Simulation summary

Formula; Symmetry; Method; Remark; Orientationally averaged effective hole mass (harmonic average) [mₑ]
GaTaO4; F-43m; HSE06; doubtful; 3.426